Computed values

## TiTe3 (titanium tritelluride) [P4/mmm, no. 123]
MACE-MPA-0 (machine-learned potential) results
elastic stiffness constant C44: 3.93 GPa
Poisson's ratio (Voigt–Reuss–Hill average): 0.382

## Ca1 Ge1 La1 Sn1 [Amm2, no. 38]
r2SCAN meta-GGA results
isotropic aggregate V_S: 2.517 km/s
Debye temperature from elastic constants: 271.7 K

## CaCoPd2Ga4 [R-3m]
SevenNet-0 (machine-learned potential) results
remark: without LO-TO splitting
ω_max(Γ): 180 cm⁻¹

## Cs1 F6 Hg1 Li1 [P-31m, no. 162]
vdW-DF3-opt2 results
remark: doubtful: it includes the strain energy of another functional's geometry
energy relative to the P312 ordering: 113.5 meV atom⁻¹

## Zr3PdNi3P4 [Pm]
SOGGA results
density of states within about 0.4 eV of the Fermi energy: 0.367 states/eV per atom

## As2 Pt4 Sb2 Zr3 [I-42m, no. 121]
MACE-MPA-0 (machine-learned potential) results
wavenumber of the lowest-lying optical phonon at the Brillouin zone centre (negative if imaginary): 63.36 cm⁻¹

## B4 Ta3 [Immm, no. 71], +1.5% strain along [001], no Poisson relaxation
DFT (PBEsol) results
density of states within about 0.2 eV of the Fermi energy: 0.262 states/eV per atom
strain energy E_s: 4.075 meV atom⁻¹
σ (uniaxial, tension positive): 8.439 GPa

## SnPS3 [R-3]
TPSSh results
theoretical lowest direct bandgap: 2.394 eV

## Fe1 Mg2 N1 Pd1 [P4/mmm, no. 123]
HSE06 hybrid DFT results
remark: doubtful: it includes the strain energy of another functional's geometry
ΔH_f: -0.41 eV/atom

## F2 Ni1 S1 Se5 [P1, no. 1]
r2SCAN+rVV10 results
ΔH_f: -0.57 eV/atom

## Mo1 Nb1 O8 Ti2 [C222, no. 21], biaxial ε_∥ = -4.5%, (001) plane
r2SCAN meta-GGA results
spin polarization ratio near the Fermi energy: 71.07 %
largest local spin magnetic moment μ_spin: 2.123 μ_B
strain energy E_s: 27.69 meV atom⁻¹
average in-plane stress (tensile positive): -7.892 GPa

## ScSeTe [P-1]
r2SCAN meta-GGA results
theoretical lowest direct bandgap: 0.931 eV

## C2H7N3O2 [P-1, no. 2], under 4 GPa pressure
optB88-vdW results
theoretical electronic band gap: 3.55 eV

## Au3 S4 Zr1 [P-43m, no. 215]
MS2 results
ΔH_f: -0.33 eV/atom

## Cd1 Hg2 Mg1 Te4 [P3m1, no. 156]
MACE-MPA-0 (machine-learned potential) results
bulk modulus B_0: 33 GPa

## Ti3TaC3 [Cmcm], +0.8% biaxial strain in the (010) plane
HSE06 hybrid DFT results
density of states within about 0.4 eV of the Fermi energy: 0.285 states/eV per atom
strain energy E_s: 2.397 meV atom⁻¹
average in-plane stress (tensile positive): 4.024 GPa